According to vdW-DF2, InSb-I has a bulk modulus of 28 GPa. In experiments on InSb (F-43m), the bulk modulus is 47 GPa (zincblende).

According to rVV10, dhcp La in P63/mmc has a bulk modulus of 28 GPa. Measurements on it find a bulk modulus of 26.6 GPa (298 K).

At the BEEF-vdW level, KF in Fm-3m shows a bulk modulus of 27 GPa. Measurements on it find a bulk modulus of 30.22 GPa (NaCl structure, ultrasonic).

At the revPBE level, bcc Cr shows a bulk modulus of 151 GPa. Experiment gives it a bulk modulus of 162 GPa (bcc, 298 K, from elastic constants).